Simulation summary

HSE06 run on Hf3Sc2Zn (space group P4/mmm) finished: volume = 21.8 A^3/atom
TASK run on MgHg2ZnSe4 (space group R3m), constrained to the MgHg2ZnS4 lattice finished: calculated minimum direct energy gap = 1.380 eV
HSE06 run on HfTiSb (space group P4/nmm) finished: ΔH_f = -0.63 eV atom⁻¹
PET-OMat-S (machine-learned potential) run on NiCu2Sn2 (space group P-6m2), on the lattice of PdCu2Sn2 (remark: without LO-TO splitting) finished: highest Γ-point phonon frequency = 188 1/cm
PBEsol run on Zn5Se2Te3 (space group I-4m2) finished: volume = 25.6 A^3/atom
PET-OMAD-S (machine-learned potential) run on chalcopyrite CdSnP2 (space group I-42d) finished: volume = 25.0 A^3/atom
HSE06 run on Ta2WSiC4 (space group P3m1) (remark: without LO-TO splitting) finished: highest Γ-point phonon frequency = 751 1/cm
PBEsol run on TlCu4S3 (space group P4/mmm) finished: volume = 16.7 A^3/atom
optB88-vdW run on Y3PdAl3Si2 (space group P-62m) finished: calculated band gap = 0.00 eV
PET-OMAD-S (machine-learned potential) run on In2AlNP2 (space group I-4m2) (remark: without LO-TO splitting) finished: highest Γ-point phonon frequency = 466 1/cm
LDA run on TaS2 (space group R-3m), -0.8% biaxial strain in the (0001) plane finished: lowest optical-branch frequency at the BZ center (negative for an imaginary mode) = 232.3 1/cm
LDA run on ZrPtAg (space group I4mm) finished: ΔH_f = -0.68 eV atom⁻¹